Calculated properties

## protolytic elimination of CH3OH from SiI3OCH3 + HI to form SiI4 in the gas phase
ωB97X-D3(BJ) results
reaction entropy at 298 K and 1 bar: -3.6 J/(mol K)
zero-point contribution to the reaction enthalpy: 10.2 kJ/mol

## a-In-Ga-O (cation ratio In:Ga = 1:2), O atom (bonded to 2 In and 2 Ga at 1.86 to 2.26 Å), pristine, quenched model 4
LAK on r2SCAN geometries results
remark: such values missed their lab check; a learned potential made the glass
quadrupole coupling C_Q of ¹⁷O: 2.97 MHz

## amorphous In-Ga-Zn oxide (In:Ga:Zn = 3:2:1), Ga atom (bonded to 4 O; 1.73 Å from the defect) at an O vacancy (charge +2; the missing O was bonded to 1 In and 2 Ga; nearest metals Ga at 1.7 Å, In at 2.3 Å, Ga at 2.9 Å, Ga at 3.0 Å and In at 3.5 Å)
HSE06 on r2SCAN geometries results
remark: such values missed their lab check; a learned potential made the glass
quadrupole coupling C_Q of ⁷¹Ga: -9.1 MHz

## Fe/Au(111) (single adatom)
transition-state theory on PBEsol with r2SCAN+rVV10's prefactor results
remark: the same calculation in r2SCAN+rVV10 missed its lab check on barriers
rate per path of hopping in the easiest direction (25 °C): 3.1e+10 s⁻¹
rate per path of hopping in the easiest direction (100 °C): 7.8e+10 s⁻¹

## 5.3 nm⁻² HF adsorbed on β-Si3N4(0001) with 6.0 nm⁻² NH2 and 6.0 nm⁻² NH, removal of one surface atom as NH3(g), 1.50 nm² supercell
RPBE//r2SCAN+rVV10 results
remark: not checked against measurements; an upper bound
removal energy (at the easiest site found, with any ligands taken from the surface): 0.15 eV

## an N dangling bond (backed by two Si) near the interface of SiO2 on Si3N4 (model 2), 1.6 Å into the amorphous Si3N4 from interface 2
r²SCAN results
remark: one site in one model; the glass itself may hold the carrier; the same calculation in HSE06 missed its lab check
transition level above valence band of amorphous Si3N4 (0/-1): 0.52 eV

## cleavage of Hf-O in Hf(OH)3-OY(OH)2(H2O) (cluster model for doped/mixed HfO2) by H3PO4, in water, extra explicit waters: 3, etchant: 1 M, path: new group binds to the metal first
ωB97M-V/C-PCM//B3LYP-D4 results
remark: this method missed its lab check; in ωB97M-V/SMD it lies below a neighboring minimum, so is no barrier from that side; includes the metal's uptake of water; the metal may hold too few waters; forms with a further bridge, which can be much lower, were left out
Gibbs energy of the second transition state relative to the separated reactants (H transfer, 25 °C): -191.0 kJ/mol

## gas-phase ion-pair formation e⁻ + Pt(CO)2(py) → Pt(CO)(py)⁻ + CO⁺ + e⁻, py: pyridine
ωB97M-V//ωB97X-D3(BJ) results
remark: not checked against measurements
thermochemical threshold energy at 0 K: 14.06 eV

## solid Pd(C8H11O2)2 (C8H11O2 has SMILES CC(=O)C1=C([O-])CCCC1), molecular lattice, primitive orthorhombic, sp. gr. Pbca, Z = 4
rev-vdW-DF2 results
lowest optical phonon wavenumber at Γ: 32 cm-1

## CO2 adsorbed on the Rh(100) surface
RPBE//rev-vdW-DF2 results
remark: the same calculation in rev-vdW-DF2 missed its lab check
adsorption energy (negative if bound): 0.47 eV
formation energy (against H2O(g), CH4(g) and H2(g)): 2.49 eV

## cubic yttrium oxide (Ia-3), Zn_Y, at the Y site with 6 O neighbors (average distance 2.28 Å), spin moment 3 μB in the +2 charge state and 2 μB in the +1 charge state, with the +1 charge state in a metastable structure
HSE06 results
remark: the same atoms are lower as another defect; the spin is unsure; the host also self-traps holes; such energies were too low in their lab check
vertical photoionization energy (hole release from charge +2): 1.58 eV

## orthorhombic Ru2Si (ruthenium silicide) (Pnma), freestanding 0.2 nm (010) film, 1 monolayer
PBEsol on rescaled r2SCAN geometries results
remark: this method missed its lab check on elements' work functions
work function: 5.23 eV

## [Ba(C10H12N2O8)(H2O)2]²⁻ in aqueous solution, roughly dodecahedral, singlet, ligand bound by 2 amine N and 4 carboxyl O; ligand, in any protonation state: ethylenediaminetetraacetate
ωB97M-V/SMD//B3LYP-D4 with no outer waters results
HOMO energy: -8.969 eV
LUMO energy (may be a diffuse state): 0.522 eV
continuum solvation energy: -783.0 kJ/mol
dipole moment (about the center of mass): 7.78 D

## clean ZrN(100) surface after uptake of 4.8 F atoms/nm², 0.84 nm² supercell
r2SCAN+rVV10 results
work function: 5.24 eV
change in work function from the unmodified surface: 2.95 eV

## monoclinic HfO2 (P21/c), S on O's site next to Ti on Hf's site, in its lowest form at each charge
DD-r2SCAN results
remark: not checked against measurements
relaxation volume (charge -1, Fermi level at the valence band top): 7.0 Å³
relaxation volume (charge -1, Fermi level at the conduction band bottom): 5.8 Å³

## missing O atom near the interface of amorphous La2O3 with amorphous SiO2, mixed La/Si coordination (2 La, 1 Si), 0.5 Å inside a-La2O3 from interface 1
HISS results
remark: one site in one model; shallow levels aren't counted; a nearby site is lower; a lower state of another sort isn't counted; a lower structure may be missing
stable charge with the Fermi level at the VBM of amorphous La2O3: 2 e
stable charge with the Fermi level at the CBM of amorphous La2O3: 0.00 e

## SiO2/Si0.75Ge0.25(001) strained to Si, Si dangling bond (backed by two Si and one Ge, a model of the Pb1 centre) with added Br near the interface, Si0.75Ge0.25 side of interface 1, d = 1.0 Å
HSE06 results
remark: one site in one model; shallow levels aren't counted; a lower structure may be missing; its depth differs with its charge
stable charge across the gap of Si0.75Ge0.25: 0.00 e

## the reaction TaI5* → TaI4* + I* on Al-terminated Al3Ta(110) precovered with 7.2 CH3 per nm², 1.4 nm² cell
RPBE//rev-vdW-DF2 results
remark: the layer has a lower arrangement that the search missed; the layer rearranges into a higher form than its reference, and a lower one may exist; only an estimate, as no saddle converged; the reactant is unbound in this method, so this means little
activation barrier from the adsorbed reactant: 0.53 eV

## amorphous Al2O3 on amorphous InGa3Zn2O8, O atom (bonded to 3 Al at 1.79 to 1.86 Å; 1.2 Å into the amorphous Al2O3 from the interface) in a stack
HSE06 ΔSCF results
remark: atoms' shifts narrowly missed their lab check; one small model of the interface
core-level O 1s binding-energy shift (relative to the mean line inside the amorphous Al2O3): 0.34 eV

## zinc-blende InP (F-43m), N on P's site next to P on In's site, charge +1, spin 1/2, about C3v symmetry, nucleus: In with 4 P at 2.55 to 2.56 Å, 4.43 Å from the atom with the most spin, mean of 3 alike
PBEsol on HSE06 geometries results
remark: this charge is never the stable one; the isotropic part lacks core polarization
isotropic ¹¹⁵In hyperfine coupling a: -8.70 MHz
axial ¹¹⁵In hyperfine coupling b (A∥ = a + 2b): -0.27 MHz

## tetragonal (P42/nmc) Hf0.5Zr0.5O2, clamped to the polar phase's (101) plane at -3% biaxial strain, in its own lowest orientation, one quasi-random Hf16Zr16O64 cell
HSE06 on r2SCAN+rVV10 geometries results
remark: not checked against measurements
highest filled level relative to the polar Pca21 film's (aligned at the anions): -0.03 eV
lowest empty level relative to the polar Pca21 film's (aligned at the anions): 0.15 eV

## Cu(111) (clean surface), surface Cu atom (bonded to 9 Cu, and to C of the adsorbate; 0.1 Å above the adsorbate-free surface's top heavy atom; one of 3 alike) beside reacted CdMe2 (split into CH3Cd (on Cu) and CH3 (on Cu)), 1.14 nm⁻² coverage
RPBE ΔSCF on r2SCAN+rVV10 geometries results
remark: its lab check passed, but had no case like this; other products may be lower
core-level Cu 2p3/2 binding energy (from the Fermi level, calibrated to one measured line): 932.64 eV
core-level Cu 2p3/2 binding-energy shift (relative to the substrate's own line): -0.17 eV

## non-crystalline In–Ga–Zn oxide with [In]:[Ga]:[Zn] = 3:1:1, Zn atom (bonded to 4 O; to 5 O without the defect; 3.33 Å from the defect) at interstitial H (charge -1; as H on metal; nearest metals In at 1.8 Å, In at 2.0 Å, Ga at 3.2 Å, Zn at 3.3 Å and Ga at 3.5 Å)
HSE06 on r2SCAN geometries results
remark: such values missed their lab check; a learned potential made the glass; usually not the lowest form at this charge
quadrupole coupling C_Q of ⁶⁷Zn: -20.5 MHz

## intermediate in the gas-phase formation of InF2I and SiH2FI from InF3 and SiH2I2 via ligand exchange, singlet spin state, has both the bonds the reaction breaks and those it forms, lies off the path
ωB97X-D3(BJ) results
Si-F distance (bond that the reaction forms): 1.89 Å
Si-F Mayer bond order (bond that the reaction forms): 0.53

## beta-Ga2O3 (C2/m), K on Ga's site, charge +2, spin 2, on the Ga site with 4 O at a mean 1.84 Å, about C1 symmetry, nucleus: O with 3 Ga at 1.86 to 2.01 Å, 5.29 Å from the atom with the most spin
r2SCAN on HSE06 geometries results
remark: a lower, rearranged state exists; the ground state is unsure
quadrupole coupling eQVzz/h of ¹⁷O: 2.88 MHz
net spin on the atom (in its Voronoi cell): 0.367 electrons

## gaseous ZrF4(py), name: tetrafluoro(pyridine)zirconium
G0W0@ωB97X-D3(BJ)//ωB97X-D3(BJ) results
remark: not checked against measurements
binding energy of occupied level 13 (counted from the highest, with levels of like energy grouped): 16.0 eV
binding energy of occupied level 14 (counted from the highest, with levels of like energy grouped): 17.1 eV
binding energy of occupied level 15 (counted from the highest, with levels of like energy grouped): 17.3 eV
binding energy of occupied level 16 (counted from the highest, with levels of like energy grouped): 18.9 eV
binding energy of occupied level 17 (counted from the highest, with levels of like energy grouped): 21.6 eV
binding energy of occupied level 18 (counted from the highest, with levels of like energy grouped): 25.3 eV

## 2H-molybdenum disulfide (P63/mmc), (C_S–N_S) defect complex, C_3v-symmetric center with charge -1, 2H host at measured lattice parameters
HSE06 results
bond length C-N (at the defect): 1.529 Å

## gaseous MgCp(SiMe3), name: (cyclopentadienyl)(trimethylsilyl)magnesium
binary-encounter-Bethe (BEB) theory on G0W0 levels//ωB97X-D3(BJ) results
remark: not checked against measurements
electron-impact ionization rate coefficient (Maxwellian electrons, kT = 2 eV): 1.4e-15 m³/s
electron-impact ionization rate coefficient (Maxwellian electrons, kT = 3 eV): 9.2e-15 m³/s
electron-impact ionization rate coefficient (Maxwellian electrons, kT = 5 eV): 5e-14 m³/s
electron-impact ionization rate coefficient (Maxwellian electrons, kT = 10 eV): 2.3e-13 m³/s

## cubic palladium (Pd) (Fm-3m), under uniaxial tension along [100], all other stress components relaxed
r²SCAN results
remark: a lower, probably false magnetic state was set aside; past the first instability in r2SCAN
transverse strain (perpendicular to the load and to [010], at 22.5% tensile strain): -5.7 %
transverse strain (perpendicular to the load and to [010], at 25% tensile strain): -6.0 %
transverse strain (perpendicular to the load and to [010], at 27.5% tensile strain): -6.2 %
transverse strain (perpendicular to the load and to [010], at 30% tensile strain): -6.5 %
transverse strain (perpendicular to the load and to [010], at 32.5% tensile strain): -6.7 %
transverse strain (perpendicular to the load and to [010], at 35% tensile strain): -6.9 %

## quartz-type germanium dioxide, Co_i, most stable configuration on the diffusion path
PBEsol results
remark: a rival form or path lies close; not checked against measurements
relaxation volume (charge +2, Fermi level at the valence band top): 7.8 Å³
relaxation volume (charge +2, Fermi level at the conduction band bottom): 17.8 Å³

## CdCl2 on GaSe (antiparallel heterobilayer, AbbA CbA stacking), bottom-up stacking notation, uppercase anions, strained into a commensurate 1×1 cell
HSE06 on r2SCAN+rVV10 geometries results
remark: not checked against measurements
valence band maximum relative to the vacuum above (at 0.21 of the way from Γ to K): -6.208 eV
share of the valence band maximum on layer 1 from the bottom: 97 %
share of the valence band maximum on layer 2 from the bottom: 3 %
conduction band minimum relative to the vacuum above (at Γ): -3.568 eV
share of the conduction band minimum on layer 1 from the bottom: 57 %
share of the conduction band minimum on layer 2 from the bottom: 43 %

## Ti(0001) (clean surface), surface Ti atom (bonded to 9 Ti, and to Cl and W of the adsorbate; 0.1 Å above the adsorbate-free surface's top heavy atom; one of 2 alike) beside the adsorbed product of the step WCl5 → WCl4* + Cl*, 0.84 nm⁻² coverage
r2SCAN+rVV10 results
remark: the product may have lower forms
shortest bond length Ti-Ti: 2.68 Å
longest bond length Ti-Ti: 3.04 Å
bond length Ti-Cl (to the adsorbate): 2.45 Å
bond length Ti-W (to the adsorbate): 3.24 Å